When vanadium (V, which isn't a vacancy) on Hf's site in HfSiO4 [I41/amd] (charge -2, spin 3/2, about C2v symmetry, nucleus: O with 1 Si at 1.60 Å, 1 V at 2.12 Å and 1 Hf at 2.16 Å, 2.12 Å from the atom with the most spin, mean of 2 alike) is calculated with r²SCAN on HSE06 geometries, the site spin magnetisation (Voronoi-cell integration) is 0.032 electrons.

We ran hybrid DFT (HSE06) on a F atom occupying an O lattice site adjacent to a Sc atom occupying a Hf lattice site (F_O–Sc_Hf) in ordered Hf0.5Zr0.5O2 [Pc] (polar orthorhombic phase, Hf and Zr in alternate (001) planes, charge -1, spin 1/2, on the O site with 2 Hf and 1 Zr at a mean 2.11 Å, about C1 symmetry, nucleus: F with 1 Sc at 2.13 Å, 1 Hf at 2.24 Å and 1 Zr at 2.34 Å, part of the defect, 2.34 Å from the atom with the most spin) and found that its site spin magnetisation (Voronoi-cell integration) is 0.012 electrons and its spin-up minus spin-down p occupation in the atom's PAW sphere is 0.001 electrons.

We ran r²SCAN on HSE06 geometries on a Mg atom occupying a Si lattice site adjacent to a Si-on-C antisite (Mg_Si–Si_C) in 4H-silicon carbide (4H polytype, charge -1, spin 1/2, on the quasi-cubic site of C and the quasi-cubic site of Si, about C3v symmetry, nucleus: C with 4 Si at 1.92 to 1.95 Å and 1 Mg at 2.41 Å, 4.82 Å from the atom with the most spin) and found that its site spin magnetisation (Voronoi-cell integration) is 0.005 electrons.

When a substitutional Au impurity adjacent to a substitutional In impurity (Au_Si–In_Si) in diamond cubic silicon (charge 0, spin 1, about C3v symmetry, nucleus: Si with 4 Si at 2.34 to 2.36 Å, 3.93 Å from the atom with the most spin, mean of 6 alike) is calculated with DD-PBE0 on HSE06 geometries (remark: the ground state is unsure), the site spin magnetisation (Voronoi-cell integration) is 0.034 electrons.

When interstitial Co (Co_i) in diamond-cubic germanium [Fd-3m] (at the measured lattice, charge +1, spin 1, about Td symmetry, nucleus: Ge with 4 Ge at 2.45 Å, 4.69 Å from the atom with the most spin, mean of 12 alike) is calculated with DD-PBE0 on HSE06 geometries, the site spin magnetisation (Voronoi-cell integration) is 0.009 electrons.

We ran r²SCAN on HSE06 geometries on a Hf atom occupying an Al lattice site adjacent to a vacant Al site (Hf_Al–Vac_Al) in corundum (alumina) (charge -3, spin 1/2, about C1 symmetry, nucleus: Al with 6 O at 1.81 to 2.00 Å, 3.42 Å from the atom with the most spin) and found that its site spin magnetisation (Voronoi-cell integration) is 0.004 electrons.

When Al on Hf's site next to Ta on Hf's site in HfO2 [Pca21] (charge -1, spin 1/2, about C1 symmetry, nucleus: Ta with 7 O at 1.97 to 2.33 Å, part of the defect and with the most spin) is calculated with r²SCAN on HSE06 geometries (remark: the electron may be partly the host's own), the site spin magnetisation (Voronoi-cell integration) is 0.683 electrons.

When Si on Ga's site next to a vacancy of P in zinc-blende GaP [F-43m] (charge -1, spin 1/2, about C1 symmetry, nucleus: Si with 3 P at 2.32 to 2.36 Å, part of the defect, 3.49 Å from the atom with the most spin) is calculated with DD-PBE0 on HSE06 geometries (remark: a lower, rearranged state exists), the site spin magnetisation (Voronoi-cell integration) is 0.051 electrons.

When an O atom occupying a P lattice site adjacent to a S atom occupying a P lattice site (O_P–S_P) in cubic indium phosphide [F-43m] (charge +1, spin 1/2, about Cs symmetry, nucleus: In with 1 O at 2.31 Å, 2 P at 2.58 Å and 1 S at 2.72 Å, with the most spin) is calculated with r²SCAN on HSE06 geometries (remark: this charge is never the stable one), the site spin magnetisation (Voronoi-cell integration) is 0.144 electrons.

We ran r²SCAN on HSE06 geometries on a Ge atom occupying an Al lattice site adjacent to a Ti atom occupying an Al lattice site (Ge_Al–Ti_Al) in 2H-aluminum nitride (charge -1, spin 1/2, about Cs symmetry, nucleus: Ti with 4 N at 1.88 to 2.20 Å and 1 Ge at 2.62 Å, part of the defect and with the most spin) and found that its site spin magnetisation (Voronoi-cell integration) is 0.799 electrons.

We ran r²SCAN on HSE06 geometries on a C atom occupying a Si lattice site adjacent to a Ti atom occupying a Si lattice site (C_Si–Ti_Si) in beta-silicon nitride (charge +1, spin 1/2, about C1 symmetry, nucleus: C with 3 N at 1.36 to 1.39 Å, part of the defect, 2.6 Å from the atom with the most spin) and found that its site spin magnetisation (Voronoi-cell integration) is 0.000 electrons.

When Hf on La's site next to a vacancy of La in hexagonal La2O3 [P-3m1] (charge -3, spin 1/2, about C1 symmetry, nucleus: La with 7 O at 2.33 to 2.75 Å, 6.8 Å from the atom with the most spin) is calculated with DD-PBE0 on HSE06 geometries (remark: not fully relaxed; probably depends on the cell's size), the site spin magnetisation (Voronoi-cell integration) is 0.004 electrons.

When a Sc atom occupying a Ga lattice site adjacent to interstitial F (Sc_Ga–F_i) in wurtzite gallium nitride (charge 0, spin 1/2, about Cs symmetry, nucleus: F with 1 Sc at 1.94 Å and 1 N at 2.17 Å, part of the defect, 2.17 Å from the atom with the most spin) is calculated with r²SCAN on HSE06 geometries (remark: this charge is never the stable one), the site spin magnetisation (Voronoi-cell integration) is 0.078 electrons.

We ran hybrid DFT (HSE06) on a Mg atom occupying a Si lattice site adjacent to interstitial Cu (Mg_Si–Cu_i) in alpha-quartz silica [P3221] (charge +2, spin 3/2, about C1 symmetry, nucleus: Cu with 3 O at 1.85 to 1.94 Å, part of the defect, 3.95 Å from the atom with the most spin) and found that its site spin magnetisation (Voronoi-cell integration) is 0.769 electrons, its PAW-sphere s spin population of the atom is 0.011 electrons, its spin-up minus spin-down p occupation in the atom's PAW sphere is 0.008 electrons and its d-orbital spin population in the atom's PAW sphere is 0.742 electrons.

We ran DD-PBE0 on HSE06 geometries on a Mg atom occupying a Ti lattice site adjacent to a Mg atom occupying a Ti lattice site (Mg_Ti–Mg_Ti) in rutile titanium dioxide [P42/mnm] (charge -1, spin 1/2, about C1 symmetry, nucleus: Mg with 6 O at 1.90 to 2.07 Å, part of the defect, 2.07 Å from the atom with the most spin) (remark: this charge is never the stable one) and found that its site spin magnetisation (Voronoi-cell integration) is -0.001 electrons.

When Ti on Mg's site next to a vacancy of Mg in MgO [Fm-3m] (charge -2, spin 1, about C2v symmetry, nucleus: Ti with 6 O at 2.09 to 2.21 Å, part of the defect and with the most spin) is calculated with hybrid DFT (HSE06), the site spin magnetisation (Voronoi-cell integration) is 1.678 electrons, the PAW-sphere s spin population of the atom is 0.009 electrons, the spin-up minus spin-down p occupation in the atom's PAW sphere is 0.011 electrons and the d-orbital spin population in the atom's PAW sphere is 1.587 electrons.

When a Mo atom occupying a Zn lattice site (Mo_Zn) in B4 zinc oxide (charge +3, spin 1/2, about Cs symmetry, nucleus: Mo with 5 O at 1.79 to 2.16 Å, part of the defect and with the most spin) is calculated with PBEsol on HSE06 geometries, the site spin magnetisation (Voronoi-cell integration) is 0.730 electrons.

We ran hybrid DFT (HSE06) on a Sn-vacancy complex (Sn_C–Vac_C) in diamond (carbon) (charge -1, spin 1/2, about C2h symmetry, nucleus: Sn with 6 C at 2.08 to 2.09 Å, part of the defect, 2.09 Å from the atom with the most spin) and found that its site spin magnetisation (Voronoi-cell integration) is 0.001 electrons, its PAW-sphere s spin population of the atom is -0.019 electrons, its spin-up minus spin-down p occupation in the atom's PAW sphere is -0.044 electrons, its d-orbital spin population in the atom's PAW sphere is 0.120 electrons and its atomic f spin population ρf (PAW sphere) is 0.005 electrons.

When a Cl atom occupying an O lattice site adjacent to a Ta atom occupying a Zr lattice site (Cl_O–Ta_Zr) in monoclinic zirconia [P21/c] (charge -1, spin 1/2, on the O site with 3 Zr at a mean 2.09 Å, about C1 symmetry, nucleus: Cl with 1 Ta at 2.39 Å, 2 Zr at 2.45 to 2.60 Å and 3 O at 2.62 to 2.73 Å, part of the defect, 2.39 Å from the atom with the most spin) is calculated with PBEsol on HSE06 geometries (remark: this charge is never the stable one), the site spin magnetisation (Voronoi-cell integration) is 0.028 electrons.

We ran DD-PBE0 on HSE06 geometries on an As-on-Ga antisite adjacent to a vacant Ga site (As_Ga–Vac_Ga) in zinc-blende gallium arsenide (charge -2, spin 1/2, about Cs symmetry, nucleus: Ga with 4 As at 2.45 to 2.46 Å, 10.23 Å from the atom with the most spin, mean of 2 alike) and found that its site spin magnetisation (Voronoi-cell integration) is 0.008 electrons.